Calculated properties

According to B2GP-PLYP-D3(BJ)//ωB97X-D3(BJ), gaseous InFI (name: fluoroiodoindium) (remark: not checked against measurements; probably a little low, as the bonds to iodine come out too short) has an electron affinity at the fixed neutral geometry of 2.66 eV and a vertical detachment energy of the anion of 3.47 eV.
According to LAK ΔSCF on r2SCAN geometries, a Ti atom (bonded to 2 O at 1.88 to 1.90 Å and 5 N at 2.17 to 2.58 Å; 0.4 Å outside the electrode's outer plane) in a stack of TiN(001)/a-ZrO2/TiN(001) MIM structure with 5.2 added oxygen atoms per nm² (remark: atoms' shifts narrowly missed their lab check; one small model of the interface) has a Fermi-level-referenced Ti 2p3/2 binding energy (calibrated with one measured line) of 456.25 eV and a Ti 2p BE shift vs. the electrode-interior average of 1.28 eV.
At the DFT-HSE06 level, the (F(i)–v(Si)) defect complex in 4H-SiC in No. 186 (4H polytype, charge -1, spin 1, on the hexagonal site of Si, about Cs symmetry, nucleus: C with 4 Si at 1.87 to 1.90 Å, 2.89 Å from the atom with the most spin, mean of 2 alike) shows a ¹³C hyperfine A-tensor eigenvalue closest to zero of 5.84 MHz, a ¹³C hyperfine tensor eigenvalue with the second-largest absolute value of 5.88 MHz, a largest-magnitude principal component of the carbon-13 HFC tensor of 10.3 MHz and a part of the ¹³C hyperfine constant a_iso due to core-electron spin polarization of -1.32 MHz.
According to r2SCAN on r2SCAN+rVV10 geometries, a vacuum-separated HfO2 (100) slab containing 6 cation layers and constructed from the monoclinic structure (space group P21/c) (O → 2 F substitution, 1 per 27 Å² on each side) (remark: not checked against measurements) has a surface energy σ (mean of both faces, relative to the crystal and free HF and H2O at 0 K) of 0.44 J/m2, an E − E_ref (ref.: bulk monoclinic P21/c with isolated HF and H2O at 0 K) of 123.8 meV per cation, a substitution energy per O replaced with 2 F, relative to the clean slab, with HF as reactant and H2O as by-product (negative if exothermic) of -2.593 eV and a magnitude of the vacuum-level step across the film of 0.00 eV.
According to DFT-r2SCAN, As substituting for Si at the coincidence interface of tetragonal WSi2(110) with Si-terminated 3C-SiC(111) (0.71 nm² of interface per solute atom, surface cell ratio 4:9, relative rotation 0.2°, residual SiC strain -1.7% / -2.5%) (remark: this method missed its lab check; an idealized interface, with no sites tried inside the SiC) has a Rice-Wang embrittlement energy per solute atom, signed negative for embrittlers and positive for cohesion enhancers, solute ending up on the WSi2 fracture surface of 0.10 eV and a change in Griffith work of interfacial separation due to the solute, per unit area, solute on the WSi2 free surface after cleavage of 0.02 J/m2.
At the ωB97M-V//ωB97X-D3(BJ) level, the gas-phase dissociation RhMeCl2⁻ → RhCl2 + CH3⁻ (remark: not checked against measurements) shows a 0 K dissociation energy of 5.21 eV.
At the ωB97M-V/SMD//B3LYP-D4 level, aqueous-phase HF attack cleaving the B–O linkage of a BF2-OSi(OH)3 cluster representing borosilicate glass (3 additional explicit H₂O, etchant at 1 mol L⁻¹, associative reaction path) (remark: this method missed its lab check; no saddle was found, so a constrained structure stands in for it) shows a relative Gibbs energy of TS2 (B-O cleavage and H transfer, 25 °C, separated reactants = 0) of 37.8 kJ/mol.
At the DFT-r2SCAN level, a Ga atom (bonded to 5 O; 2.51 Å from the defect) at an O vacancy holding two H (charge +2; as one H on metal and a hydroxyl; the missing O was bonded to 2 In and 1 Zn; nearest metals In at 2.0 Å, In at 2.3 Å, Zn at 2.7 Å, Ga at 3.4 Å and Ga at 3.6 Å) in InGaZnO4 (amorphous) (remark: such values missed their lab check; a learned potential made the glass; the structure isn't a minimum in HSE06) shows a gallium-71 quadrupolar coupling C_Q of 8.8 MHz and an electric field gradient asymmetry parameter of 0.63.
At the rev-vdW-DF2//r2SCAN+rVV10 level, the reaction Ge2H6(g) → Ge2H5* + H* (dissociative adsorption; Ge2H5 goes to the Ge atom and H to the Si atom) at the two atoms of one dimer (bare Si and bare Ge) on clean silicon (001) surface with a 2×1 reconstruction (slab model with a 2.36 nm² lateral cell) (remark: not checked against measurements) shows a ΔE_ads before reaction (negative if bound) of -0.72 eV and an energy of the product relative to the separated reactants of -2.19 eV.
At the transition-state theory on ωB97M-V//r2SCAN+rVV10 level, the reaction Mo(CO)6 → MoC6O6(NH2)* (in which the surface's Si-N bond parts, with what it took from the surface in brackets) at a full inhibitor layer of hexafluoroacetylacetone (enol) (bound by Hhfac + NH2* → C5HO2F6* + NH3; 1.7 per nm²), less one molecule per cell, on amorphous Si3N4 with surface densities of 4.3 NH2 and 4.3 NH per nm² (surface cell area 1.16 nm², p = 10 Pa) (remark: not checked against measurements; its edge-sharing tetrahedra may be unusually reactive; one patch of a glass that a learned potential made; the slab has a lower form; with estimated vibrations) shows a log10(k/s⁻¹) from the adsorbed state at 250 °C of -5.7.
According to ωB97M-V//ωB97X-D3(BJ), the gas-phase dissociation RhCp⁺ → Rh⁺ + Cp (remark: not checked against measurements; an atom's spin-orbit lowering may be too small) has a 0 K dissociation energy of 3.84 eV.
At the rev-vdW-DF2 level, the reaction Co(Cp)* → Co* + (Cp)* on Co(0001) (remark: this method puts whole depositions too far uphill) shows a reaction energy relative to isolated adsorbed species, without coadsorbate interactions of 0.11 eV.